smithsonite (ZnCO3) (space group R-3c)
functional: HSE06@PBE
calculated band-gap energy: 5.85 eV

ZrGeO4 (space group P2/c)
functional: PBEsol
calculated band-gap energy: 3.19 eV

V$_2$MoO$_8$, free-standing 2D crystal, uniaxial strain of -0.5% parallel to the shortest primitive vector
functional: rSCAN
calculated band-gap energy: 1.58 eV

Au4GaAl7 (space group R3m)
functional: PBE
calculated band-gap energy: 0.00 eV

KCuO (space group F-43m)
functional: HSE06
calculated band-gap energy: 0.86 eV

GaAlSb$_2$ (space group R3m, rhombohedral)
functional: PBEsol
calculated band-gap energy: 0.28 eV

GaAs, -1.6% biaxial strain parallel to (001)
functional: PW91
remark: doubtful: the gap is so narrow that the bands may be crossed or inverted
calculated band-gap energy: 0.08 eV
observed: unstrained GaAs (zincblende, F-43m): band gap = 1.4 eV

3R-WS$_2$, -1.5% biaxial strain parallel to (0001)
functional: PBE0@PBE
calculated band-gap energy: 2.05 eV
observed: unstrained WS2 (3R, R3m): optical gap = 2.07 eV

CaZn$_3$O$_4$ (space group Pmm2, orthorhombic)
functional: PBEsol
remark: doubtful: it relaxed to a cell whose proportions differ from the given one's by over 8%
calculated band-gap energy: 1.22 eV

MnFe2 (space group P-3m1), -3% biaxial strain in the (0001) plane, other dimensions held
functional: r2SCAN
calculated band-gap energy: 0.00 eV

ilmenite-type CdSnO$_3$, under 3 GPa
functional: HSE06@PBE
calculated band-gap energy: 2.85 eV
observed: CdSnO3 (ilmenite, R-3) at ambient pressure: band gap = 3.07 eV

InGaAsSb (space group P3m1), -1% biaxial strain in the (0001) plane
functional: PBE
calculated band-gap energy: 0.00 eV